bimolecular gas-phase insertion step SiHCl + SiH2Cl2 → SiH2ClSiHCl2; ωB97X-D3(BJ); d(Si–Cl) of the broken bond in the product 3.54 Å; Mayer bond order of the broken Si-Cl bond in the product 0.02; Si-Si distance (new bond in the product) 2.32 Å; Si-Si Mayer bond order (new bond in the product) 0.91; length of the newly formed Si–Cl bond in the product 2.04 Å; Mayer's bond order for the new silicon-chlorine bond in the reaction product 1.18
amorphous In-Ga-Zn oxide (In:Ga:Zn = 4:1:1), Ga atom (with a share of the trapped electrons; neighbours O at 1.88, 1.89 and 1.90 Å; nearest metal In at 2.73 Å; 1.61 Å from the defect) at an O vacancy (charge 0; the missing O was bonded to 2 In and 1 Ga; nearest metals Ga at 1.6 Å, In at 1.8 Å, In at 2.5 Å, In at 3.3 Å and In at 3.5 Å); LAK ΔSCF on r2SCAN geometries (remark: not checked against measurements; a learned potential made the glass); ΔEB(Ga 2p) with respect to the pristine-film Ga average -0.52 eV
a 5-atom Sn cluster on bare TaC(100), lowest heaped or upright form; r2SCAN+rVV10; smallest Sn-Sn separation within the cluster 2.87 Å; shortest interatomic distance to C in the surface 2.26 Å; total Bader charge of the cluster 0.37 e; ms of the cluster (Hirshfeld, net) 0.0 Bohr magnetons; binding energy of the cluster to the surface, relative to the free cluster in the same frozen geometry (positive if bound) 9.24 eV
monoclinic HfO2 in P2_1/c, titanium-fluorine pair (Ti_Hf–F_i), charge -1, atom: Ti with 7 O at 1.86 to 2.49 Å, part of the defect; DFT (r2SCAN); ground-state Bader charge of Ti 2.30 e
wurtzite AlN in P6_3mc, gallium-lithium pair (GaAl–LiAl), charge -1, spin 1/2, about Cs symmetry, nucleus: N with 2 Al at 1.88 Å, 1 Ga at 1.93 Å and 1 Li at 2.36 Å, with the most spin; DD-PBE0 on HSE06 geometries; ¹⁴N isotropic hyperfine coupling constant 24.1 MHz; ¹⁴N dipolar HFCC A_dip (A∥ = A_iso + 2A_dip) 35.1 MHz; CQ(¹⁴N) 5.03 MHz; site spin magnetisation (Voronoi-cell integration) 0.746 electrons
[Mn(C2O4)2(H2O)2]²⁻ dissolved in water, octahedral, sextet, ligand bound by 4 carboxyl O; ligand, in any protonation state: oxalate; B3LYP-D4/C-PCM with 12 explicit outer waters; average Mn–O bond distance for coordinated carboxy groups 2.195 Å; average manganese–water bond length 2.223 Å; number of hydrogen bonds donated to outer-sphere water molecules 4; nHB accepted from outer-shell waters 10
adsorbate-free Ge(100) with buckled Ge-Ge dimers in a p(2×2) arrangement, Cl atom (bonded to Al, and to Ge of the surface) of intact adsorbed AlCl3, adsorption density 0.78 nm⁻²; r2SCAN ΔSCF on r2SCAN+rVV10 geometries (remark: not checked against measurements); Cl 2p3/2 core-electron binding energy shift (ΔCEBE) relative to Cl bound to Al in an isolated AlCl3 molecule -2.43 eV; Cl 2p3/2 CLS in the initial-state approximation, relative to Cl bonded to Al in isolated AlCl3 molecules 0.13 eV; final-state component ΔE_final of the Cl 2p3/2 shift from Cl bonded to Al in AlCl3 gas -2.56 eV
ZrHfO4 in Pc, lanthanum-magnesium pair (LaHf–MgHf), polar orthorhombic phase, Hf and Zr in alternate (001) planes, charge 0, spin 1/2, about C1 symmetry, nucleus: Zr with 7 O at 2.05 to 2.27 Å, 2.09 Å from the atom with the most spin; hybrid DFT (HSE06) (remark: a lower, rearranged state exists; the isotropic part is numerically unsure by about 3 MHz; the isotropic part lacks core polarization); zirconium-91 principal hyperfine coupling (smallest in magnitude) 13.8 MHz; zirconium-91 principal hyperfine coupling (intermediate in magnitude) 14.4 MHz; A(⁹¹Zr) principal value (largest in magnitude) 15.5 MHz
cubic Al3GaP4 in P-43m, manganese on the aluminum site (MnAl), ordered alloy, elemental reference states for all atomic chemical potentials; hybrid DFT (HSE06) (remark: a hybrid suits this metal reservoir poorly; not checked against measurements); defect formation energy at mid-gap 0.67 eV; q minimizing the formation energy E_f(q) at EF = Eg/2 above the VBM -1 e; formation energy in the +1 charge state with the Fermi level at the valence band maximum 1.12 eV; formation energy in the 0 charge state with the Fermi level at the valence band maximum 1.30 eV; formation energy in the -1 charge state with the Fermi level at the valence band maximum 1.82 eV
non-crystalline Ga2O3, reaction Ga-O + HF → Ga-F + H-O of one molecule with one Ga-O bond, for one 1.84 Å Ga–O linkage taken as typical, its attacked Ga having 5 bonds to O and its outgoing O bridging 3 Ga at 99° and 129° to the linkage, computed at the transition state; r2SCAN+rVV10 (remark: a learned potential made the glass; other bonds change too; the attacked bond doesn't fully break); imaginary frequency (rest of the glass fixed) 114 cm-1; d(Ga–O) between the attacked and leaving atoms 1.99 Å; d(Ga–F) between the attacked atom and the F from the molecule 2.19 Å; distance d(F–H) between the molecule's F and the H being transferred 1.38 Å; distance of the transferred hydrogen atom from the leaving oxygen atom 1.07 Å
TS for gas-phase protolytic ligand exchange between ReCl5 and (CH3)2NNH2 forming Re(CH3N(CH3)NH)Cl4 with release of HCl, triplet channel; ωB97X-D3(BJ); interatomic distance R(H-Cl) of the incipient bond 1.48 Å; forming-bond H-Cl Mayer BO 0.62
sixfold-coordinated site on GaF3(01-12), reaction Ga* + TMEDA(g) → Ga(TMEDA)* (TMEDA = tetramethylethylenediamine) at a top Ga atom (originally bonded to 6 F), A = 2.01 nm² per surface cell; rev-vdW-DF2//r2SCAN+rVV10 (remark: not checked against measurements); reaction energy ΔE for taking up the ligand -2.79 eV
initially bare rutile GeO2(110), after replacing 2.8 O per nm² by S, A = 1.07 nm² per surface cell; r2SCAN+rVV10 (remark: sensitive to the slab's thickness); pre-modification mean Bader charge of surface Ge that becomes bonded to 1 added S 2.55 e; final-state mean Bader charge of surface germanium bonded to 1 added S 2.35 e; mean interatomic distance, prior to modification, along the Ge–O back bonds that stay intact, for surface Ge binding 1 added S 1.935 Å; mean d(Ge–O) of intact back bonds, post-modification, surface Ge with 1 added S 1.928 Å
first transition state in the aqueous cleavage of the Si-O bond of SiH(CH3)2-OSiH3 (a cluster model of a silylated oxide or low-k film) by HF, 3 further explicit waters, etchant at 1 mol/L, associative path; at this point: Si-F forms and 2 H transfers; B3LYP-D4/C-PCM; Si(central)–O(leaving) bond length 1.810 Å; magnitude of the unstable-mode frequency 495 cm-1; silicon–fluorine separation along the forming bond 1.996 Å; ∠(incoming group···central atom–leaving group) 168 degrees
bare NiAl(110) surface, O atom (bonded to W, and to Al of the surface) of intact adsorbed WOCl4, adsorption density 1.08 nm⁻²; r2SCAN on r2SCAN+rVV10 geometries (remark: partly dissociated, with a bond stretched by over 18%); ground-state Bader charge of O -1.11 e; O Bader charge (core-hole state, incl. hole charge) -0.77 e; increase in the adsorbate's Bader electron population with the core hole (an overestimate of the charge transfer) 0.86
bare Cu2O(111) surface, ordered monolayer of the carboxylic acid C13H10O2 (R-COOH → RCOO* + H*, R = biphenyl-4-yl, H* on a surface anion), molecules packed at 4.84 per nm², 3 to a cell; rev-vdW-DF2 (remark: a non-stoichiometric surface may be more stable; not every molecule is bonded to the surface; protons moved, so the layer isn't quite the equation's product; includes a rearrangement of the surface); average number of bonds to the surface 1 per molecule
wurtzite GaN in P63mc, As on N's site next to Li on Ga's site, charge +1, spin 1/2, about C1 symmetry, nucleus: N with 1 Li at 1.89 Å and 3 Ga at 1.90 to 1.93 Å, 2.75 Å from the atom with the most spin; r2SCAN on HSE06 geometries (remark: a lower, rearranged state exists); CQ(¹⁴N) -1.14 MHz; site spin magnetisation (Voronoi-cell integration) 0.163 electrons
the reaction HfCp2Cl2* → HfCpCl2* + (Cp)* on Hf/N-terminated HfN(100); rev-vdW-DF2 (remark: this method missed its lab check; DFT didn't follow the whole path); Ea from the adsorbed reactant 0.00 eV; TS energy vs. gas-phase reactant -1.76 eV
BP (F-43m) with Be on 1.56% of the B sites (6.7×10²⁰ cm⁻³), periodic array of neutral dopants, at the undoped r2SCAN lattice, no spin-orbit coupling; LAK on r2SCAN geometries (remark: the same calculation in HSE06 missed its lab check); optical effective mass of holes m*_opt 0.416 m₀; unscreened free-carrier plasma energy 1.49 eV
the aqueous cleavage of the Al-N bond of Al(OH)2(H2O)-NHAl(OH)2(H2O) (a cluster model of AlN) by HCl, 3 further explicit waters, etchant at 1 mol/L, its parts already together, direct path with no adduct; r2SCAN-D4/SMD//B3LYP-D4 (remark: this method missed its lab check; the metal has fewer neighbors than in many solids, so may react far more easily than its film; the metal may hold too few waters; ωB97M-V's barriers on metals are below measured ones; forms with a further bridge, which can be much lower, were left out); free energy of activation ΔG_act (25 °C, max. rise from reactants or any prior minimum) 58.6 kJ/mol; log10(k_Eyring/s⁻¹) per bond at 25 °C with 1 mol/L pre-associated etchant 2.5
0.5 ML O(3-fold hollow)/W(110)-(2×1), N atom (in C2H6N; bonded to 2 C, and to 2 W of the surface) of the adsorbed product of the step Hf(NMe2)4 → Hf(NMe2)3* + NMe2*, adsorption density 0.88 nm⁻²; PBEsol ΔSCF on r2SCAN+rVV10 geometries (remark: its lab check passed, but had no case like this; the product may have lower forms); binding energy of the N 1s photoemission line (zero at the Fermi level, calibrated using one measured line) 398.71 eV
amorphous In-Ga-Zn oxide (In:Ga:Zn = 1:1:2), Ga atom (bonded to 4 O; 3.87 Å from the defect) at interstitial H (charge -1; as a hydroxyl; nearest metals Ga at 2.3 Å, Zn at 2.4 Å, In at 3.0 Å, Ga at 3.1 Å and In at 3.1 Å); DFT (r2SCAN) (remark: not checked against measurements; a learned potential made the glass; it may ionize in a larger cell; metals trap two of the electrons, and in HSE06 such forms are almost never as stable as charge +1; without the cell's charged background, about 0.2 eV higher per unit of positive charge; with the core hole its sign may differ); Ga 1s BE shift (initial state only) vs. mean Ga BE of the defect-free film 0.01 eV; initial-state Ga 1s core-level shift (CLS) from the same atom's binding energy in the pristine structure -0.10 eV
C-type Y2O3, nickel on the yttrium site (NiY), charge +1, on the Y site with 6 O at 2.28 Å, atom: Y with 6 O at 2.22 to 2.33 Å, 4.0 Å from the defect; PBEsol ΔSCF on r2SCAN geometries (remark: such values missed their lab check, which had only other elements); ΔEB(Y 3d) relative to the same site in the perfect lattice 0.28 eV; ΔEB(Y 3d) relative to the perfect-crystal Y site average 0.25 eV
amorphous In-Ga-Zn oxide (In:Ga:Zn = 2:1:3), O atom (bonded to 3 In and 1 Zn at 1.99 to 2.21 Å) (the lower in coupling of 2 such), defect-free, quenched sample 5; HSE06 on r2SCAN geometries (remark: such values missed their lab check; a learned potential made the glass); ¹⁷O QCC (C_Q) -3.17 MHz